- reduced-density amorphous InGaZnO$_4$ (ρ = 4.75 g cm⁻³), O atom (bonded to 2 In, 1 Ga and 1 Zn; 3.00 Å from the defect) at interstitial H (charge -1; as H on metal; nearest metals Ga at 1.7 Å, Zn at 1.7 Å, Zn at 3.4 Å, In at 3.6 Å and Zn at 3.6 Å): DFT-r2SCAN (remark: not checked against measurements; a learned potential made the glass; usually not the lowest form at this charge; without the cell's charged background, about 0.2 eV higher per unit of positive charge; with the core hole its sign may differ) initial-state O 1s core-level binding energy shift relative to the O average in the defect-free film -0.51 eV, initial-state O 1s core-level shift (CLS) from the same atom's binding energy in the pristine structure -0.46 eV